We ran r²SCAN on the B₃O₃N (010) surface in Cm and found that its surface formation energy is 1.37 J m⁻².